MnPtNi6 (Fm-3m), +0.75% uniaxial strain along [001]
functional: DFT (PBEsol)
density of states within about 0.2 eV of the Fermi energy: 1.228 states/eV per atom
max. atomic spin moment ms: 3.430 μB
strain energy: 0.330 meV/atom
axial stress under uniaxial loading (tensile positive): 1.300 GPa

Li7Mn4CoO12 (C2)
functional: DFT (PBEsol)
remark: not the ground state
max. atomic spin moment ms: 3.452 μB

PdNiSi2 (Pmn21, no. 31), +2% biaxial (010) strain at constant perpendicular cell length
functional: DFT-LDA
DOS at EF: 0.301 states/eV per atom
strain energy: 12.50 meV/atom
mean biaxial stress (tension positive): 7.360 GPa

CuAl (R-3m)
functional: AM05
density of states within about 0.2 eV of the Fermi energy: 0.342 states/eV per atom
mean Fermi speed: 8.788 10⁵ m/s